Calculated properties

HSE06 fit to orders run on rhombohedral Li₃MnAl₃O₇ (R3m), transition: Néel finished: Weiss temperature θ from exchange constants fitted to HSE06 spin-configuration energies = -2551 K
diffusion Monte Carlo on cohesion (with LDA's fixed nodes, against r²SCAN+rVV10) run on trigonal Sc₂SbNSe₃ (P3̄m1) finished: DMC correction to the cohesive energy = -0.24 eV/atom
r²SCAN+rVV10 run on monoclinic Tl₂Hg₃Te₄ (C2/c) finished: E_form = -0.24 eV/atom
r2SCAN run on PdSnGe (P21/m) finished: E_form = -0.24 eV/atom
PBEsol run on cubic HfSb(1 1 0) surface (P2₁3) finished: γ_surf = 1.40 J/m^2
r2SCAN run on orthorhombic K₂HgSn (Cmcm) finished: shear modulus = 8 GPa, E = 21 GPa
r²SCAN+D4 run on rhombohedral BiGaSe₂ (R3̄m) finished: shear modulus = 31 GPa, E = 74 GPa
r2SCAN run on ErFe4P2 (P42/mnm) (remark: 4f moments left out) finished: net spin moment = 1.47 μB per atom